DFT results

Crystal  Symmetry  Method  Computed band gap [eV]
NaLaZr2O6  No. 123  DFT-HSE06  4.67